Computed values

r²SCAN run on Cu1 Mn1 P4 in P2/m finished: ⟨d⟩ from the Cu site to its 6 NNs = 2.378 Å
r2SCAN+rVV10 run on CuIn2Cl4 in C2/m finished: ⟨d⟩ from the Cu site to its 6 NNs = 2.671 Å